When MgCoAs (Pnma) is calculated with r2SCAN, the calculated VBM–CBM gap is 0.00 eV.

When C10H13BrO2 (P2_1) is calculated with HSE06, the calculated VBM–CBM gap is 4.39 eV.

When K3YAs2O6 (P-3m1) is calculated with HSE06, the calculated VBM–CBM gap is 4.74 eV.

When C13H8CuF3N2Se (C2/m) is calculated with HSE06, the calculated VBM–CBM gap is 1.83 eV.

We ran HSE06 on K4SnAs2F14 (P-1) and found that its calculated VBM–CBM gap is 6.43 eV.

When Li2CaMg10 (Fmmm) is calculated with r2SCAN, the calculated VBM–CBM gap is 0.00 eV.

When La4Pd12Au (Im-3m) is calculated with r2SCAN, the calculated VBM–CBM gap is 0.00 eV.

When CsTeSe3 (P2_1/c) is calculated with HSE06, the calculated VBM–CBM gap is 1.30 eV.

When LiCaBrCl2 (P2_1/m) is calculated with HSE06, the calculated VBM–CBM gap is 6.41 eV.

We ran GW (G0W0 from r²SCAN) on Suzuki phase Na6CdCl8 and found that its calculated VBM–CBM gap is 7.29 eV.

We ran HSE06 on La4CO3 (P2/c) and found that its calculated VBM–CBM gap is 0.00 eV.

We ran HSE06 on lead monoxide (P6_3mc) and found that its calculated VBM–CBM gap is 2.38 eV. Experiment gives PbO (phase not stated) a band gap of 1.9 eV (298 K).